DFT results

Within DFT-LDA, trigonal Pb3S2Se (P-3m1) (+1.6% biaxial strain in the (0001) plane, other dimensions held) is found to have an energy relative to the unstrained cell of 5.195 meV/atom and a mean in-plane stress, positive in tension of 2.046 GPa.

Ge3Sn (P-4m2) (-2% biaxial strain in the (100) plane) was studied in GFN1-xTB (tight binding), where its energy relative to the unstrained cell equals 6.797 meV/atom and its mean in-plane stress, positive in tension equals -1.859 GPa.

Within PET-OMat-S (machine-learned potential), trigonal TaTi5C4Si2 (P-3m1) (+6.75% shear strain between [1-100] and [11-20]) is found to have an energy relative to the unstrained cell of 20.61 meV/atom and a shear stress of 8.016 GPa.

A sheet of Bi2SSeTe (-0.75% biaxial strain in its plane) was studied in r2SCAN meta-GGA, where its energy relative to the unstrained cell equals 0.938 meV/atom and its mean in-plane stress, positive in tension equals -0.665 N/m.